Simulation summary

bare Ir(111) surface, surface Ir atom (bonded to 9 Ir, and to N of the adsorbate; level with the adsorbate-free surface's top heavy atom) beside intact adsorbed pyrrole, coverage = 0.98/nm2
functional: r2SCAN ΔSCF on r2SCAN+rVV10 geometries
remark: its lab check passed, but had no case like this
core-level Ir 4f7/2 binding energy (from the Fermi level, calibrated to one measured line): 60.66 eV
core-level Ir 4f7/2 binding-energy shift (relative to the substrate's own line): -0.15 eV
initial-state part of the Ir 4f7/2 shift (relative to the substrate's own line): -0.25 eV
final-state (screening) part of the Ir 4f7/2 shift (relative to the substrate's own line): 0.10 eV